DFT results

Q: What does PET-OMAD-S (machine-learned potential) give for Os₄Si₃Ge in R3?
A: The K_0 is 191 GPa.

Q: What does PET-OMAD-S (machine-learned potential) give for MgMoN₂ in P6₃/mmc?
A: The K_0 is 251 GPa.

Q: What does DFT (PBEsol) give for Ti₄InC₂Se in P6̄m2?
A: The K_0 is 153 GPa.

Q: What does PET-OMAD-S (machine-learned potential) give for MgTlSb in P4/nmm?
A: The K_0 is 31 GPa.

Task: estimate the PET-OMat-S (machine-learned potential) result for InGaS₂ in Pmn2₁ (remark: doubtful: it relaxed to a cell whose proportions differ from the given one's by over 8%).
Answer: K_0 19 GPa

Q: What does MACE-MPA-0 (machine-learned potential) give for La₂AgP₂O in C2/m?
A: The K_0 is 76 GPa.

Q: What does PET-MAD-S 1.6 (machine-learned potential) give for CGe7 in P3m1?
A: The K_0 is 77 GPa.

Task: estimate the DFT (PBEsol) result for MgCdSnS₃ in P3m1.
Answer: K_0 74 GPa

Q: What does DFT (PBEsol) give for Mg₄PtCuGe₂ in P6̄m2?
A: The K_0 is 78 GPa.

Task: estimate the hybrid DFT (HSE06) result for Sc₄Sb₂AsTe in Cmmm.
Answer: K_0 76 GPa

Q: What does DFT (PBEsol) give for RbZnP in P6₃/mmc?
A: The K_0 is 40 GPa.

Q: What does SevenNet-0 (machine-learned potential) give for Ta₃W₂Ru in P4/mmm?
A: The K_0 is 249 GPa.

Q: What does HISS give for Nb₄Ru in R3̄m?
A: The K_0 is 224 GPa.

Q: What does DFT (PBEsol) give for CaLaAgGa in F4̄3m?
A: The K_0 is 53 GPa.

Q: What does SevenNet-l3i5 (machine-learned potential) give for Ir2AuZn4 in Cmmm?
A: The K_0 is 155 GPa.

Q: What does PET-OMAD-S (machine-learned potential) give for magnesium sulfide in P6₃mc (initial structure: P63mc)?
A: The K_0 is 56 GPa.
In the lab, MgS (Fm-3m) shows a bulk modulus of 78.9 GPa.